## AgAlSe2O8 (C2/m, No. 12)
PBEsol results
static k value: 9.3